Calculated properties

monoclinic HfO2 in P21/c, N on O's site next to N on O's site, charge -1, spin 1/2, on the O site with 4 Hf at a mean 2.20 Å and the O site with 4 Hf at a mean 2.20 Å, about Ci symmetry, nucleus: Hf with 5 O at 2.05 to 2.26 Å and 2 N at 2.11 to 2.25 Å, 2.11 Å from the atom with the most spin, mean of 2 alike by r2SCAN on HSE06 geometries (remark: this charge is never the stable one; the isotropic part lacks core polarization) => isotropic hyperfine coupling constant of ¹⁷⁷Hf -19.9 MHz, axial part (A∥ − A_iso)/2 of the ¹⁷⁷Hf hyperfine tensor 2.69 MHz